PBEsol run on cadmium tin oxide Cd3SnO (Pm-3m, #221), in the unit cell of Ca3SnO finished: mean distance to the nearest neighbour = 2.587 Å, mean distance from the Cd site to its 2 nearest neighbours = 2.389 Å
r2SCAN run on BaCaGeS4 (P21/m), -3% uniaxial strain along [100], other dimensions held finished: mean distance to the nearest neighbour = 2.407 Å, shortest distance from Ca to its first shell of neighbours = 2.806 Å, longest distance from Ca to its first shell of neighbours = 2.929 Å
HSE06 run on Mg2Mn2S3Te (R3m, #160), in the unit cell of Mg2Hg2S3Te finished: mean distance to the nearest neighbour = 2.534 Å, mean distance from the Mn site to its 4 nearest neighbours = 2.542 Å
PBEsol run on ZrNb intermetallic (Pmm2, #25), in the unit cell of TaNb finished: mean distance to the nearest neighbour = 2.805 Å, mean distance from the Zr site to its 8 nearest neighbours = 2.854 Å